* the gas-phase reaction Bi(tBu)3 → Bi(tBu)2 + tBu: a collision-limit estimate on ωB97M(2)//PBE0-D3(BJ) (remark: not checked against measurements) common logarithm of an upper bound on the high-pressure-limit rate constant in s⁻¹ at 200 °C 1.7, common logarithm of an upper bound on the high-pressure-limit rate constant in s⁻¹ at 300 °C 5.0, common logarithm of an upper bound on the high-pressure-limit rate constant in s⁻¹ at 400 °C 7.4
* gas-phase reaction ReO3(OiPr) → ReO3 + OiPr: a collision-limit estimate on r2SCAN-D4//PBE0-D3(BJ) (remark: not checked against measurements) common logarithm of an upper bound on the high-pressure-limit rate constant in s⁻¹ at 200 °C -26.5, common logarithm of an upper bound on the high-pressure-limit rate constant in s⁻¹ at 300 °C -18.5, common logarithm of an upper bound on the high-pressure-limit rate constant in s⁻¹ at 400 °C -12.8
* gas-phase reaction AlCl2(OiPr) → AlCl2 + OiPr: a collision-limit estimate on ωB97M-V//PBE0-D3(BJ) (remark: not checked against measurements) common logarithm of an upper bound on the high-pressure-limit rate constant in s⁻¹ at 200 °C -33.4, common logarithm of an upper bound on the high-pressure-limit rate constant in s⁻¹ at 300 °C -24.1, common logarithm of an upper bound on the high-pressure-limit rate constant in s⁻¹ at 400 °C -17.6
* gas-phase reaction SiMe3(iPr-amd) → SiMe3 + iPr-amd, iPr-amd: N,N'-diisopropylacetamidinato: a collision-limit estimate on CCSD(T)//PBE0-D3(BJ) (remark: not checked against measurements) common logarithm of an upper bound on the high-pressure-limit rate constant in s⁻¹ at 200 °C -21.8, common logarithm of an upper bound on the high-pressure-limit rate constant in s⁻¹ at 300 °C -14.3, common logarithm of an upper bound on the high-pressure-limit rate constant in s⁻¹ at 400 °C -9.1
* gas-phase reaction Bi(OtBu)3 → Bi(OtBu)2 + OtBu: a collision-limit estimate on ωB97M(2)//PBE0-D3(BJ) (remark: not checked against measurements) common logarithm of an upper bound on the high-pressure-limit rate constant in s⁻¹ at 200 °C -10.8, common logarithm of an upper bound on the high-pressure-limit rate constant in s⁻¹ at 300 °C -5.3, common logarithm of an upper bound on the high-pressure-limit rate constant in s⁻¹ at 400 °C -1.5
* gas-phase reaction ZnH(NH2) → ZnH + NH2: a collision-limit estimate on ωB97M(2)//PBE0-D3(BJ) (remark: not checked against measurements) common logarithm of an upper bound on the high-pressure-limit rate constant in s⁻¹ at 200 °C -23.0, common logarithm of an upper bound on the high-pressure-limit rate constant in s⁻¹ at 300 °C -16.0, common logarithm of an upper bound on the high-pressure-limit rate constant in s⁻¹ at 400 °C -11.1
* gas-phase reaction AlCpMe2 → AlMe2 + Cp: a collision-limit estimate on CCSD(T)//PBE0-D3(BJ) (remark: not checked against measurements) common logarithm of an upper bound on the high-pressure-limit rate constant in s⁻¹ at 200 °C -17.3, common logarithm of an upper bound on the high-pressure-limit rate constant in s⁻¹ at 300 °C -10.9, common logarithm of an upper bound on the high-pressure-limit rate constant in s⁻¹ at 400 °C -6.4
* gas-phase reaction PBr → P + Br: a collision-limit estimate on CCSD(T)//PBE0-D3(BJ) (remark: not checked against measurements) common logarithm of an upper bound on the high-pressure-limit rate constant in s⁻¹ at 200 °C -13.3, common logarithm of an upper bound on the high-pressure-limit rate constant in s⁻¹ at 300 °C -8.4, common logarithm of an upper bound on the high-pressure-limit rate constant in s⁻¹ at 400 °C -5.0